The Ca_La defect (site 3 of 5) in La12In3Al (space group P4/mmm) (site fraction 1/24) was studied in PBEsol, where its DOS within ~0.4 eV of EF equals 1.191 states/eV per atom.

Within HSE06+D3(BJ), a freestanding sheet of HfSn2S4Se2 (space group C2/m) (1-layer slab) is found to have a VBM depth below vacuum of 6.61 eV.

The (1 0 0) surface plane of SrMg2In6 (space group Immm) (4.4 Å thin film) was studied in r²SCAN+SOC (remark: doubtful: it includes the strain energy of another functional's geometry), where its surface energy γ equals 0.60 J m⁻².

SnSSe (space group P63mc) was studied in LDA, where its average volume per atom equals 23.3 A^3/atom.

Within LDA, the (110) surface of Ir2CuZn (space group P4mm) (3.8 Å film) is found to have a DOS within ~0.2 eV of EF of 1.256 states/eV per atom.

The Ge_Ta defect in Ta2Co (space group I4/mcm) (site fraction 1/16) was studied in r2SCAN, where its substitution energy E_sub equals 0.57 eV.

Y6GaAs2Se3 (space group C2/m) was studied in MS-PBEl, where its DOS within ~0.4 eV of EF equals 0.287 states/eV per atom.

The Li_Zn defect (next to 4 Al and 8 Pt) in Pt4Zn3Al (space group C2/m) (site fraction 1/12) was studied in PBEsol (remark: doubtful), where its DOS within ~0.4 eV of EF equals 0.211 states/eV per atom.